Computed values

We ran PBEsol ΔSCF on r2SCAN+rVV10 geometries on a surface Mo atom (bonded to 10 Mo, and to Cl and Si of the adsorbate; 0.1 Å above the adsorbate-free surface's top heavy atom) beside intact adsorbed SiH2Cl2 on pristine Mo(110) (surface coverage 0.89 nm⁻²) (remark: its lab check passed, but had no case like this; at best metastable, as a reacted form is lower) and found that its binding energy of the Mo 3d5/2 photoemission line (zero at the Fermi level, calibrated using one measured line) is 227.79 eV and its Mo 3d5/2 chemical shift referenced to the substrate's own Mo 3d5/2 line is -0.11 eV.